Simulation summary

Cs₆CuAgO₂ in P-6m2, #187 (-1.5% biaxial strain in (0001), no Poisson relaxation) was studied in DFT (r2SCAN), where its conduction-band effective mass equals 0.61 m₀.
Within DFT-PBE, Ga₂AlSb₃ in Imm2, #44 (+2% [100] uniaxial strain) is found to have a mean atomic volume of 30.4 Å³/atom.
Within DFT (r2SCAN), antiperovskite Mn3GaC in Pm-3m (no spin) (remark: doubtful: it includes the strain energy of another functional's geometry) is found to have an E − EFM (FM-initialized reference) of 488.2 meV per Mn atom.
Within DFT-PBE, InGa₃Al₂P₆ in Pm, #6 is found to have an aggregate shear-wave velocity VS of 3.563 km s⁻¹ and a Debye temperature from elastic constants of 422.2 K.
Within MACE-MPA-0 (machine-learned potential), SnSi₃Ge₄ in P-43m, #215 is found to have a mean atomic volume of 23.2 Å³/atom.
Within DFT-PBE, MnCrP₂ in P-3m1, #164 is found to have an electronic DOS in a window of about ±0.2 eV centered on the Fermi energy of 0.610 states/eV per atom, an average Fermi velocity of 2.863 10⁵ m/s, a spin polarisation near the Fermi level of -6.04 % and a largest single-site spin moment (m_max) of 1.526 Bohr magnetons.
Within PBE+D3(BJ), PbMnI₄ in R-3m, #166 (-0.5% isotropic strain within the (0001) plane) is found to have a unit cell dimension a of 4.240 Å, a c of 41.98 Å, a mass per unit volume of 5.868 g/cm^3, a ⟨dNN⟩ of 3.061 Å, a shortest Pb nearest-neighbour distance of 3.202 Å and a distance from Pb to its farthest first-shell neighbor of 3.202 Å.
omega-phase Ti (at p = 8 GPa) was studied in DFT-PBEsol (remark: doubtful: the average over energy may be far from the value at the Fermi level itself, and can even change the other way), where its electronic DOS in a window of about ±0.2 eV centered on the Fermi energy equals 0.937 states/eV per atom.
TiN in Fm-3m, #225 (cell parameters taken from HfN) was studied in DFT-PBEsol (remark: without LO-TO splitting), where its ω_max(Γ) equals 318 cm⁻¹.
face-centered cubic Al was studied in DFT (LDA), where its aggregate shear-wave velocity VS equals 3.296 km s⁻¹ and its Debye temperature from elastic constants equals 438.1 K. In experiments on Al (Fm-3m), the transverse speed of sound is 3.04 km/s (298 K) and the Debye temperature is 375 K.
Al₄N₃P in P-6m2, #187 was studied in r2SCAN+D3(BJ), where its calculated energy band gap equals 1.60 eV.
Within DFT (LDA), TiNbAl₆ in C2/m, #12 (+2% isotropic strain within the (100) plane) is found to have an electronic DOS in a window of about ±0.2 eV centered on the Fermi energy of 0.357 states/eV per atom, a strain energy Es of 11.22 meV per atom and a mean biaxial stress (tension positive) of 5.726 GPa.